When Au1 Ni1 Pd2 in P4/mmm, #123 is calculated with r2SCAN meta-GGA, the a is 2.827 angstrom, the lattice constant c is 7.302 angstrom, the calculated density is 13.33 g/cm3, the mean nearest-neighbour distance is 2.628 angstrom and the shortest interatomic distance d_min is 2.561 angstrom.